Simulation summary

[r2SCAN+rVV10] Sr4Sb2O in I4mm, tetragonal: static ε_r = 24.6